Simulation summary

NaTl2PuF6 [C2/m] by r2SCAN meta-GGA -> net spin moment 0.50 μB/atom
Ca1 Cu2 Ge1 S4 [I-42m, tetragonal] by r2SCAN meta-GGA -> conduction-band effective mass 0.64 m₀